Computed values

According to r²SCAN, hexagonal B1 Hf2 P1(10-11) surface (P63/mmc, hexagonal) has a surface energy γ of 2.18 J/m2. According to r²SCAN, orthorhombic Al1 Si5 Zr3(301) surface (Cmcm, orthorhombic) has a surface energy γ of 1.66 J/m2. At the r²SCAN level, the (210) surface of Ba2HfTiO6 (Fm-3m) shows a surface energy γ of 1.29 J/m2. At the r²SCAN level, tetragonal Al2 As4 Ge1 Mg1(211) surface (I-42m, tetragonal) shows a surface energy γ of 0.86 J/m2. According to r²SCAN, the (30-1) surface of MgNiIr5CdB2 (P2/m) (no spin) has a surface energy γ of 2.03 J/m2. According to r²SCAN+rVV10, cubic Ru8 Sn3 Ti5(210) surface (Pm-3m, cubic) (remark: may be polar) has a surface energy γ of 2.91 J/m2. According to r²SCAN+rVV10, the (122) surface of HgZn2GaAsSe3 (Pmm2) has a surface energy γ of 0.55 J/m2. At the r²SCAN+rVV10 level, the (001) surface of SbC2N2F5 (Cmcm) shows a surface energy γ of 0.14 J/m2. At the r²SCAN level, rhombohedral Re5 W3 Zr4(12-32) surface (R-3m, rhombohedral) shows a surface energy γ of 3.14 J/m2. According to r²SCAN, triclinic Ga16 Ni1 O40 Sn6 Ti1(010) surface (P1, triclinic) (NSP calculation) has a surface energy γ of 1.07 J/m2. According to r²SCAN, hexagonal trinickel nitride(11-22) surface (NSP calculation) has a surface energy γ of 1.84 J/m2. At the r²SCAN level, orthorhombic Ni1 Pt2 Th3(010) surface (Cmcm, orthorhombic) (NSP calculation) shows a surface energy γ of 1.13 J/m2.